DFT results

| crystal | symmetry | system | functional | remark | result |
|---|---|---|---|---|---|
| bare TiN(100) versus amorphous SiO2 with 4.1 OH per nm² | - | initial uptake of Mo(C6H6)2 after the inhibitor (dimethylamino)trimethylsilane (100 Pa; a full layer wherever it stays), precursor at 10 Pa | transition-state theory on r2SCAN+rVV10 (no better than guessing on published processes) | this method missed its lab check on sticking probabilities; first steps on ideal surfaces, not a film's selectivity; one patch of a glass that a learned potential made; the limits are for a further step that takes 1 s or no time; the slab has a lower form; this approach missed its lab check on selectivity; uptake on SiO2 is rough | lower limit of log10 of the uptake rate on TiN(100) over that on SiO2 (150 °C) 30.4; lower limit of log10 of the uptake rate on TiN(100) over that on SiO2 (250 °C) 24.7; upper limit of log10 of the uptake rate on TiN(100) over that on SiO2 (150 °C) 31.5; upper limit of log10 of the uptake rate on TiN(100) over that on SiO2 (250 °C) 28.2 |
| CNTi2 | I4_1/amd, no. 141 | interstitial hydrogen (H_{i}), under 1 bar of H2, if no compound forms | PBEsol on rescaled r2SCAN geometries | not checked against measurements | log10 of the solubility in H atoms per host atom (100 °C) -24.0; log10 of the solubility in H atoms per host atom (400 °C) -14.8; log10 of the solubility in H atoms per host atom (800 °C) -10.6 |
| Ru(CH3)Cl(CO)3 on Ru(0001) | - | - | rev-vdW-DF2 | this method missed its lab check | formation energy (against Ru(s), CH4(g), H2O(g), HCl(g) and H2(g)) 2.86 eV |
| 3C-SiC | F-43m | Ca on Si's site, charge +1, 3 unpaired electrons, no free-carrier scattering, 1e20 defects/cm³ | r2SCAN + T-matrix and Boltzmann transport | this method missed its lab check on dopants that give free carriers; the defect's scattering is probably a little low; leaves out scattering by the defect's spin or reorientation; may not be converged in the phonon mesh | lattice thermal conductivity at 300 K (with only the defect's force-constant change) 166 W/(m K) |
| Cl-substituted rutile TiO2(110) (initially bare, 2.6 O/nm² replaced, 2 Cl per O) | - | 1.15 nm² cell | r2SCAN+rVV10 | a rebuilt layer, which a real surface needn't reach; sensitive to the slab's thickness | mean Bader charge (added Cl bonded to 1 Ti) -0.50 e; mean Cl-Ti bond length (added Cl bonded to 1 Ti) 2.209 Å |
| low-density amorphous InGaZnO4 (5.53 g/cm³) | - | O atom (bonded to 1 In, 1 Ga and 1 Zn; 3.98 Å from the defect) at interstitial H (charge +1; as a hydroxyl; nearest metals In at 2.7 Å, In at 2.7 Å, Ga at 2.9 Å, In at 3.6 Å and Ga at 4.0 Å) | DFT-r2SCAN | not checked against measurements; a learned potential made the glass; without the cell's charged background, about 0.2 eV higher per unit of positive charge; with the core hole its sign may differ | initial-state O 1s binding-energy shift (relative to its element's mean in the defect-free film) -0.40 eV; initial-state O 1s binding-energy shift (relative to the same atom without the defect) -0.07 eV |
| reaction cyclo[C(C)CCHCHCH]* → cyclo[CCCHCHCH]* + C* on NiAl(110) | - | - | non-spin-polarized r2SCAN+rVV10//rev-vdW-DF2 in VASP | the same calculation in rev-vdW-DF2 missed its lab check; these minima needn't be the lowest | forward barrier from the local minimum just before the transition state 0.884 eV; reverse barrier from the local minimum just after the transition state 0.314 eV |
| a-Al2O3 (7.2 F/nm²) | - | Cl atom (bonded to Ta, and to Al of the surface; Cl-Ta 2.62 Å, Cl-surface Al 2.19 Å) of intact adsorbed TaCl5, coverage 0.90 per nm² | r2SCAN ΔSCF on r2SCAN+rVV10 geometries | its lab check passed, but had no case like this; one small patch, and a learned potential made the glass; the surface is metastable, as it has a lower form; a bond of the surface opens | core-level Cl 2p3/2 binding energy (from the vacuum level of the adsorbate-free surface, calibrated to one measured line) 206.06 eV |
| amorphous HfO2 film surface with an areal OH density of 6.7/nm² | - | reaction O-H* + Hf(NMe2)4 → O-Hf(NMe2)3* + HNMe2 (Hf(NMe2)4 = tetrakis(dimethylamido)hafnium) at a full inhibitor layer of 1,2,4-triazole (bound by triazole + OH* → C2H2N3* + H2O; 4.2 per nm²), less one molecule per cell,, 1.19 nm² cell | ωB97M-V//r2SCAN+rVV10 | not checked against measurements; one patch of a glass that a learned potential made; the top may be a constrained point on the way into the layer | transition-state energy (relative to the separated reactants) -0.88 eV; shift of the transition-state energy by the inhibitor (inhibited less uninhibited surface, each at its best site) 1.25 eV |
| the gas-phase dissociative electron attachment e⁻ + RhMeF → RhF⁻ + CH3 | - | - | r2SCAN-D4//ωB97X-D3(BJ) | not checked against measurements; a ground state's spin is unsure; an electronic state is unsure | thermochemical threshold energy at 0 K 0.85 eV |
| α-quartz O2Si | P3_221, no. 154 | complex of aluminum on the silicon site and boron on the silicon site (Al_{Si}–B_{Si}), charge -1, spin 1/2, about C1 symmetry, nucleus: O with 1 B at 1.44 Å and 1 Si at 1.59 Å, 2.35 Å from the atom with the most spin | r2SCAN on HSE06 geometries | HSE06, which gave the structure, may spread the hole too far; in a test radical the isotropic part was over 25% off the all-electron value | isotropic ¹⁷O hyperfine coupling a -5.21 MHz; axial ¹⁷O hyperfine coupling b (A∥ = a + 2b) -11.7 MHz |
| amorphous In-Ga-Zn oxide (In:Ga:Zn = 1:3:2) | - | O atom (bonded to 1 In, 1 Ga and 1 Zn; 2.92 Å from the defect) at an O vacancy holding two H (charge +2; as one H on metal and a hydroxyl; the missing O was bonded to 2 In, 1 Ga and 1 Zn; nearest metals Ga at 1.7 Å, In at 2.2 Å, Zn at 2.6 Å, In at 2.7 Å and Ga at 3.7 Å) | LAK on r2SCAN geometries | such values missed their lab check; a learned potential made the glass | quadrupole coupling C_Q of ¹⁷O 4.49 MHz |
| elementary step SiCl2OCH3* + * → CH3O* + SiCl2* on Si-terminated TaSi2(10-12) | - | - | rev-vdW-DF2 | not checked against measurements | reaction energy (each species adsorbed separately) 0.29 eV |
| crystalline Si3Ge (P-4m2) with 3.8×10²⁰ cm⁻³ of In impurities at 1.04% Si-site occupancy | - | ordered alloy, periodic array of neutral dopants, site beside 2 Si and 2 Ge, at the undoped r2SCAN lattice, site symmetry mm2, no spin-orbit coupling | LAK on r2SCAN geometries | the same calculation in HSE06 missed its lab check; another form is close in energy, and other methods may prefer it | calculated change in the band gap on doping (between the host-like band edges) -0.125 eV |
| reaction Rh(C2H4)2Cp(g) + 18 HCOOH(g) → Rh(s) + 27 CO(g) + 31/2 H2(g) + 9 H2O(g) | - | - | CCSD(T) with measured sublimation enthalpies | - | reaction enthalpy at 298 K 14.01 eV |
| CH3NCHC(CH2)O* → CH3NCC(CH2)O* + H* step on the Ni-terminated δ-Ni2Si(100) slab (axes b < a < c) | - | - | harmonic transition-state theory on r2SCAN+rVV10//rev-vdW-DF2 | the same calculation in rev-vdW-DF2 missed its lab check on barriers | log10 of the forward rate constant in s⁻¹ (200 °C) 4.6; log10 of the forward rate constant in s⁻¹ (300 °C) 6.2; log10 of the forward rate constant in s⁻¹ (400 °C) 7.3; log10 of the backward rate constant in s⁻¹ (300 °C, per site at unit coverages) 10.5 |
| BaTl4 | C2/m, no. 12 | r2SCAN structure, axes b < c < a | r2SCAN with spin–orbit coupling + Boltzmann transport with a constant relaxation time | the same calculation in r2SCAN missed its lab check on Hall coefficients for a constant mean free path | ordinary weak-field Hall coefficient at 295 K (negative if electron-like) (averaged over directions) -3.50 ×10⁻¹⁰ m³/C |
| decomposition of adsorbed Ti(CH3CH(CH3)OH)(NH2) to adsorbed Ti(NH2) and CH3CH(CH3)OH species on the N/Ti-terminated (100) surface of TiN | - | - | harmonic transition-state theory on RPBE//rev-vdW-DF2 | only an estimate, as no saddle converged; a reactant or product has no intact minimum | log10 of the backward rate constant in s⁻¹ (300 °C, per site at unit coverages) 10.7 |
| Σ17 [001] symmetric tilt grain boundary on the (530) plane of diamond-type C | - | - | DFT-r2SCAN | - | shortest C-C distance 1.47 Å |
| the gas-phase dissociation HfCl4 → HfCl3 + Cl | - | - | CCSD(T)//ωB97X-D3(BJ) | not checked against measurements | bond dissociation energy at 0 K 5.20 eV |
| reaction Si(CH3)2(OC(CF3)(CHC(CF3)(O)))* → hfac* + Si(CH3)2* on Ir(111) | - | hfac: hexafluoroacetylacetonate | harmonic transition-state theory on optB88-vdW//rev-vdW-DF2 | the same calculation in rev-vdW-DF2 missed its lab check on barriers | log10 of the forward rate constant in s⁻¹ (200 °C) 6.8; log10 of the forward rate constant in s⁻¹ (300 °C) 8.1; log10 of the forward rate constant in s⁻¹ (400 °C) 9.0; log10 of the backward rate constant in s⁻¹ (300 °C, per site at unit coverages) 10.8 |
| β-Ga2O3 | C2/m | Mn on Ga's site, charge +1, spin 3/2, on the Ga site with 6 O at a mean 2.00 Å, about Cs symmetry, nucleus: Ga with 6 O at 1.92 to 2.13 Å, 3.1 Å from the atom with the most spin, mean of 2 alike | DFT-HSE06 | - | quadrupole coupling eQVzz/h of ⁶⁹Ga 10.8 MHz; field-gradient asymmetry η 0.70; net spin on the atom (in its Voronoi cell) 0.003 electrons; net s spin on the atom (in its PAW sphere) 0.002 electrons; net p spin on the atom (in its PAW sphere) 0.002 electrons |
| a-In–Ga–Zn–O with cation ratio In:Ga:Zn = 5:1:3 | - | In atom (bonded to 6 O; 2.64 Å from the defect) at interstitial H (charge +1; as a hydroxyl; nearest metals Zn at 2.4 Å, In at 2.6 Å, Ga at 2.6 Å, In at 2.8 Å and In at 3.1 Å) | DFT-r2SCAN | not checked against measurements; a learned potential made the glass; without the cell's charged background, about 0.2 eV higher per unit of positive charge; with the core hole its sign may differ | initial-state In 1s binding-energy shift (relative to its element's mean in the defect-free film) -0.07 eV; initial-state In 1s binding-energy shift (relative to the same atom without the defect) 0.15 eV |
| P substituting for one Mo atom at a depth of 0.6 Å in Si-terminated Mo3Si(110) | - | P relaxes off the site | rev-vdW-DF2 | - | height of P above the clean surface's top atoms 0.54 Å; displacement of P from the lattice site 2.26 Å; distance from P to the nearest Si 2.34 Å; distance from P to the nearest Mo 2.54 Å; Bader charge of P -0.68 e; largest displacement of a host atom 0.11 Å |